Computed values

Calculations on Ru4IrCu3Al8 (Amm2) with PET-OMat-S (machine-learned potential) yield a volume per atom of 13 Å³/atom.